Simulation summary

formula; symmetry; method; formation energy relative to the convex hull [meV atom⁻¹]; crystallographic density Dx [g/cc]; formation energy with SOC [eV/atom]
RaMn(SO4)2; C2/m; r2SCAN+U; 18; 4.32; -2.162